| crystal | symmetry | method | energy relative to the Fmm2 order [meV/atom] |
|---|---|---|---|
| Cu2HgSiSe2Te2 | Ama2 | r²SCAN | 38.65 |